Rh [Fm-3m], P trapped at a vacancy / r2SCAN (remark: not checked against measurements; it has a very soft mode at the vacancy, so its vibrations are rough) / log₁₀ c_v for 50% P trapping at 100 °C (c_v in vacancies per host atom): -41.7 / log₁₀ c_v for 50% P trapping at 400 °C (c_v in vacancies per host atom): -24.3 / log₁₀ c_v for 50% P trapping at 800 °C (c_v in vacancies per host atom): -16.3
titanium monoaluminide (TiAl) [P4/mmm, No. 123], bound P–vacancy pair, with the vacancy on the Al site, / PBEsol on rescaled r²SCAN geometries (remark: not checked against measurements; run without spin, though r2SCAN would give the crystal moments) / log₁₀ c_v for 50% P trapping at 100 °C (c_v in vacancies per host atom): -59.5 / log₁₀ c_v for 50% P trapping at 400 °C (c_v in vacancies per host atom): -33.6 / log₁₀ c_v for 50% P trapping at 800 °C (c_v in vacancies per host atom): -21.6
IrAl [Pm-3m, No. 221], bound P–vacancy pair, with the vacancy on the Ir site, / r2SCAN (remark: not checked against measurements; the real crystal is probably full of vacancies, unlike this ideal one; the small cell strains the interstitial, raising its energy) / log₁₀ c_v for 50% P trapping at 100 °C (c_v in vacancies per host atom): -53.1 / log₁₀ c_v for 50% P trapping at 400 °C (c_v in vacancies per host atom): -29.5 / log₁₀ c_v for 50% P trapping at 800 °C (c_v in vacancies per host atom): -18.6
scandium trialuminide (Al3Sc) [Pm-3m, No. 221], bound P–vacancy pair, with the vacancy on the Al site, / PBEsol on rescaled r²SCAN geometries (remark: not checked against measurements) / log₁₀ c_v for 50% P trapping at 100 °C (c_v in vacancies per host atom): -45.7 / log₁₀ c_v for 50% P trapping at 400 °C (c_v in vacancies per host atom): -25.6 / log₁₀ c_v for 50% P trapping at 800 °C (c_v in vacancies per host atom): -16.3